## ordered GeS₀.₄Se₀.₂Te₀.₄ [I4mm, No. 107]
GGA-PBEsol results
remark: doubtful
strong-absorption onset (α = 10 μm⁻¹): 0.642 eV

## AuCuK₂Br₆ [I4/mmm, No. 139]
r²SCAN results
strong-absorption onset (α = 10 μm⁻¹): 0.599 eV
refractive index at a wavelength of 589 nm: 1.196
extinction coefficient at 589 nm: 1.111
refractive index at a wavelength of 193 nm: 2.017
extinction coefficient at 193 nm: 0.446

## PbCaK₂I₆ [Fm3̄m, No. 225]
MGGAC results
strong-absorption onset (α = 10 μm⁻¹): 4.201 eV
reflectivity R(λ = 589 nm): 9.829 %
refractive index at a wavelength of 589 nm: 1.913
extinction coefficient at 589 nm: 0.000
refractive index at a wavelength of 193 nm: 1.193
extinction coefficient at 193 nm: 1.086

## Ga₂SiSe [I4̄2d, No. 122], +4.5% [100]/[001] shear strain
PBEsol+D3 results
strong-absorption onset (α = 10 μm⁻¹): 1.675 eV
reflectivity R(λ = 589 nm): 43.77 %
refractive index at a wavelength of 589 nm: 4.278
extinction coefficient at 589 nm: 1.604
refractive index at a wavelength of 193 nm: 1.037
extinction coefficient at 193 nm: 2.466

## 4H-SnS₂
DD-r2SCANH results
strong-absorption onset (α = 10 μm⁻¹): 3.473 eV
reflectivity R(λ = 589 nm): 20.99 %
refractive index at a wavelength of 589 nm: 2.691
extinction coefficient at 589 nm: 0.000
refractive index at a wavelength of 193 nm: 3.246
extinction coefficient at 193 nm: 1.665
experiment: SnS2 (P-3m1): refractive index 2.16 (at 589 nm, least principal value)

## SeO₂ [Pmc2₁, No. 26], under biaxial strain of +1.5% in the (100) plane
HSE06+D3 results
strong-absorption onset (α = 10 μm⁻¹): 5.689 eV
reflectivity R(λ = 589 nm): 9.526 %
refractive index at a wavelength of 589 nm: 1.893
extinction coefficient at 589 nm: 0.000
refractive index at a wavelength of 193 nm: 2.357
extinction coefficient at 193 nm: 0.882
experiment: unstrained SeO2 (P42/mbc): refractive index 1.76 (at 589 nm)

## Pb3ZnSe4 [P-43m]
r²SCAN results
strong-absorption onset (α = 10 μm⁻¹): 1.857 eV
reflectivity R(λ = 589 nm): 31.85 %
refractive index at a wavelength of 589 nm: 3.380
extinction coefficient at 589 nm: 0.810
refractive index at a wavelength of 193 nm: 1.243
extinction coefficient at 193 nm: 1.625

## InAl3S4 [P63mc]
B1WC results
strong-absorption onset (α = 10 μm⁻¹): 3.567 eV
reflectivity R(λ = 589 nm): 18.73 %
refractive index at a wavelength of 589 nm: 2.526
extinction coefficient at 589 nm: 0.000
refractive index at a wavelength of 193 nm: 2.679
extinction coefficient at 193 nm: 1.720

## CoCl3 [R-3]
DD-RSH-CAM results
strong-absorption onset (α = 10 μm⁻¹): 4.665 eV
reflectivity R(λ = 589 nm): 13.42 %
refractive index at a wavelength of 589 nm: 2.156
extinction coefficient at 589 nm: 0.000
refractive index at a wavelength of 193 nm: 2.160
extinction coefficient at 193 nm: 1.555

## Li4CdN2 [C2/m], -1.2% biaxial strain in the (0001) plane
MN15-L results
strong-absorption onset (α = 10 μm⁻¹): 2.174 eV
reflectivity R(λ = 589 nm): 29.42 %
refractive index at a wavelength of 589 nm: 3.319
refractive index at a wavelength of 193 nm: 1.348
extinction coefficient at 193 nm: 1.133

## Al₂B₆N₅P₃ [P3m1, No. 156], uniaxial strain ε = +2% along [11̄00]
HSE results
strong-absorption onset (α = 10 μm⁻¹): 4.283 eV
reflectivity R(λ = 589 nm): 19.60 %
refractive index at a wavelength of 589 nm: 2.589
extinction coefficient at 589 nm: 0.011
refractive index at a wavelength of 193 nm: 3.268
extinction coefficient at 193 nm: 1.062

## Pb₄GeS₅ [I4, No. 79], under biaxial strain of -2.4% in the (001) plane
r2SCAN+rVV10 results
strong-absorption onset (α = 10 μm⁻¹): 1.577 eV
reflectivity R(λ = 589 nm): 45.90 %
refractive index at a wavelength of 589 nm: 4.825
extinction coefficient at 589 nm: 1.321
refractive index at a wavelength of 193 nm: 1.070
extinction coefficient at 193 nm: 1.931

## CdPb₃Se₄ [Amm2, No. 38]
evGW0@PBEsol results
strong-absorption onset (α = 10 μm⁻¹): 1.806 eV
reflectivity R(λ = 589 nm): 47.13 %
refractive index at a wavelength of 589 nm: 5.015
refractive index at a wavelength of 193 nm: 1.033
extinction coefficient at 193 nm: 1.793

## cubic CdRbF₃
HSE results
strong-absorption onset (α = 10 μm⁻¹): 7.269 eV
reflectivity R(λ = 589 nm): 3.293 %
refractive index at a wavelength of 589 nm: 1.443
extinction coefficient at 589 nm: 0.000
refractive index at a wavelength of 193 nm: 1.599
extinction coefficient at 193 nm: 0.000

## columbite-type SnO₂, under biaxial strain of -4.5% in the (100) plane
SOGGA results
strong-absorption onset (α = 10 μm⁻¹): 3.634 eV
reflectivity R(λ = 589 nm): 15.63 %
refractive index at a wavelength of 589 nm: 2.303
extinction coefficient at 589 nm: 0.100
refractive index at a wavelength of 193 nm: 2.228
extinction coefficient at 193 nm: 0.786
experiment: unstrained SnO2 (tetragonal, P42/mnm): refractive index 1.997 (293 K)

## Hg₃GeO₄ [P1, No. 1]
GGA-PBEsol results
strong-absorption onset (α = 10 μm⁻¹): 2.467 eV
reflectivity R(λ = 589 nm): 22.77 %
refractive index at a wavelength of 589 nm: 2.826
extinction coefficient at 589 nm: 0.007
refractive index at a wavelength of 193 nm: 1.710
extinction coefficient at 193 nm: 1.111

## SnHf₂S₄Se₂ [P3m1, No. 156], +1.5% biaxial strain in (0001), no Poisson relaxation
rev-vdW-DF2 results
strong-absorption onset (α = 10 μm⁻¹): 1.778 eV
reflectivity R(λ = 589 nm): 39.71 %
refractive index at a wavelength of 589 nm: 4.065
extinction coefficient at 589 nm: 1.147
refractive index at a wavelength of 193 nm: 1.846
extinction coefficient at 193 nm: 2.425

## Mg₂AsN₃ [Cmc2₁, No. 36]
GGA-PBEsol results
strong-absorption onset (α = 10 μm⁻¹): 3.950 eV
reflectivity R(λ = 589 nm): 16.68 %
refractive index at a wavelength of 589 nm: 2.381
extinction coefficient at 589 nm: 0.000
refractive index at a wavelength of 193 nm: 2.193
extinction coefficient at 193 nm: 1.352

## Tl3SeO3F3 [R3m]
GGA-PBEsol results
remark: doubtful: two programs disagree under PBEsol
strong-absorption onset (α = 10 μm⁻¹): 1.748 eV
refractive index at a wavelength of 589 nm: 2.508
extinction coefficient at 589 nm: 1.149

## MoYN₃ [Ama2, No. 40]
GGA-PBEsol results
strong-absorption onset (α = 10 μm⁻¹): 1.954 eV
refractive index at a wavelength of 589 nm: 3.614
refractive index at a wavelength of 193 nm: 2.138
extinction coefficient at 193 nm: 1.790

## TlK₂PO₄ [Imm2, No. 44]
r²SCAN results
strong-absorption onset (α = 10 μm⁻¹): 4.618 eV
reflectivity R(λ = 589 nm): 8.350 %
refractive index at a wavelength of 589 nm: 1.813
extinction coefficient at 589 nm: 0.000
refractive index at a wavelength of 193 nm: 1.869
extinction coefficient at 193 nm: 0.895

## ordered CsMg₀.₅Zn₀.₅AgS₂ [C222, No. 21]
HSEsol results
strong-absorption onset (α = 10 μm⁻¹): 4.044 eV
reflectivity R(λ = 589 nm): 14.31 %
refractive index at a wavelength of 589 nm: 2.217
extinction coefficient at 589 nm: 0.000
refractive index at a wavelength of 193 nm: 1.959
extinction coefficient at 193 nm: 1.540

## Te2O3F2 [P-1], +3.6% uniaxial strain along [100], other dimensions held
HSE06+D3(BJ) results
strong-absorption onset (α = 10 μm⁻¹): 4.981 eV
reflectivity R(λ = 589 nm): 11.28 %
refractive index at a wavelength of 589 nm: 2.011
extinction coefficient at 589 nm: 0.000
refractive index at a wavelength of 193 nm: 2.152
extinction coefficient at 193 nm: 1.113

## Al₂SeSCl₂ [Pm, No. 6], uniaxial strain ε = -2.4% along [010]
r2SCAN+D4 results
strong-absorption onset (α = 10 μm⁻¹): 5.045 eV
reflectivity R(λ = 589 nm): 12.21 %
refractive index at a wavelength of 589 nm: 2.074
extinction coefficient at 589 nm: 0.000
refractive index at a wavelength of 193 nm: 2.798
extinction coefficient at 193 nm: 1.566